Computed values

With HSE, we obtain for NbV3O8 (Cm) (spins alternating (010) planes) a highest spin magnetic moment among all atomic sites of 1.362 Bohr magnetons.
With MS2, we obtain for SnSSe (No. 5) (ordered variant in C2) (remark: doubtful: it includes the strain energy of another functional's geometry) an E_f of -0.36 eV per atom.
With r²SCAN, we obtain for CoNiCu (No. 44) a density of electronic states g(E) within roughly 0.2 eV on either side of the Fermi level of 0.944 states/eV per atom, an average band velocity magnitude at E_F of 2.953 10⁵ m/s, a spin polarization ratio near the Fermi energy of -70.14 % and a highest spin magnetic moment among all atomic sites of 1.924 Bohr magnetons.
Calculations on YIn2GaO6 (R3) (-1% uniaxial strain along [1-100]) with GGA-PBE (remark: doubtful) yield a hole effective mass m_h* harmonically averaged over directions of 1.897 m_e.
Calculations on SnSi2S (No. 8) (at 1.5 GPa) with rSCAN yield a density of electronic states g(E) within roughly 0.4 eV on either side of the Fermi level of 0.266 states/eV per atom.
Calculations on a free-standing 2D crystal of SnCuO2 with PW91 (remark: doubtful) yield a density of electronic states g(E) within roughly 0.2 eV on either side of the Fermi level of 0.232 states/eV per atom.
With SevenNet-0 (machine-learned potential), we obtain for InFeO3 (No. 155) a G_VRH of 57.36 GPa, a Hill Young's modulus E_H of 154.2 GPa, a Poisson's ratio (Hill) of 0.344, a longitudinal wave velocity of the polycrystalline aggregate of 6.306 km/s, a transverse sound velocity v_t of the polycrystalline aggregate of 3.073 km/s and a Debye temperature derived from elastic moduli of 449.5 K.
Calculations on TiPdAl2 (Fm-3m) (at 4.5 GPa) with CHGNet 0.3.0 (machine-learned potential) yield an atomic volume of 14.7 Å3/atom.
With MACE-MPA-0 (machine-learned potential), we obtain for Li2TaOsS6 (No. 146) an atomic volume of 18.2 Å3/atom.
With GGA-PBE, we obtain for Rb2WCl6 (No. 225) (at 1 GPa) a density of electronic states g(E) within roughly 0.2 eV on either side of the Fermi level of 1.237 states/eV per atom.
With LDA (VWN), we obtain for In2TeS (R-3m) a calculated electronic band gap of 0.00 eV.
Calculations on CuGaF4 (No. 65) with PBE+D3 (remark: doubtful) yield a density of electronic states g(E) within roughly 0.2 eV on either side of the Fermi level of 0.260 states/eV per atom.
Calculations on ZnBeSeTe (No. 156) with GGA-PBE yield a wavenumber of the lowest-lying optical phonon at the Brillouin zone centre (negative if imaginary) of 60.50 1/cm.
Calculations on GaZr (No. 187) (at the lattice parameters of HfZr) with GGA-PBE yield a density of electronic states g(E) within roughly 0.2 eV on either side of the Fermi level of 1.243 states/eV per atom and an average band velocity magnitude at E_F of 3.288 10⁵ m/s.
With LDA, we obtain for BiInSb2Te6 (No. 160) (at 1 GPa) a calculated electronic band gap of 0.00 eV.
Calculations on Nb2Ti3N5 (No. 139) with rSCAN yield a density of electronic states g(E) within roughly 0.2 eV on either side of the Fermi level of 0.439 states/eV per atom.